Simulation summary

* scandium vanadium carbide Sc<sub>6</sub>V<sub>7</sub>C<sub>12</sub> (space group #148): r²SCAN heat of formation -0.53 eV atom⁻¹
* TaCu<sub>7</sub>LaBa<sub>16</sub>Te<sub>7</sub>O<sub>48</sub> (space group #65): r²SCAN heat of formation -2.16 eV atom⁻¹
* MoTa<sub>8</sub>Sr<sub>15</sub>O<sub>24</sub>N<sub>8</sub> (space group #1): r²SCAN heat of formation -2.65 eV atom⁻¹
* Sn<sub>2</sub>AsTe (space group #10): r2SCAN+rVV10 heat of formation -0.12 eV atom⁻¹
* tetragonal WSi<sub>2</sub> (space group #139): r²SCAN heat of formation -0.31 eV atom⁻¹ [measured: formation enthalpy -94.1 kJ/mol (298 K)]
* Mg2Ti3N2 (space group P63/mmc): r²SCAN heat of formation -1.10 eV atom⁻¹
* Gd8Ti4O19 (space group P-1): r²SCAN heat of formation -3.59 eV atom⁻¹
* ordered ZnIBr<sub>0.5</sub>Cl<sub>0.5</sub> (space group #36): HSE06 heat of formation -0.94 eV atom⁻¹
* Sc<sub>10</sub>C<sub>5</sub>Sb<sub>4</sub>HF (space group #156): r²SCAN heat of formation -1.07 eV atom⁻¹
* Hf<sub>4</sub>O<sub>10</sub>Te (space group #4): r²SCAN heat of formation -3.19 eV atom⁻¹
* UB<sub>2</sub>C (space group #166): r²SCAN heat of formation -0.49 eV atom⁻¹
* intermetallic Fe<sub>7</sub>GaAl<sub>4</sub> (space group #164): r²SCAN heat of formation -0.17 eV atom⁻¹
* intermetallic Cu<sub>3</sub>Ag<sub>17</sub> (space group #1): r2SCAN+rVV10 heat of formation 0.06 eV atom⁻¹
* GdHf<sub>16</sub>TaC<sub>9</sub>N<sub>36</sub> (space group #156): r2SCANh heat of formation -1.27 eV atom⁻¹
* GeV<sub>2</sub>MoO<sub>10</sub> (space group #4): r2SCAN+U heat of formation -2.08 eV atom⁻¹
* rubidium copper protactinium sulfide RbCu<sub>2</sub>PaS<sub>4</sub> (space group #12): r²SCAN heat of formation -1.32 eV atom⁻¹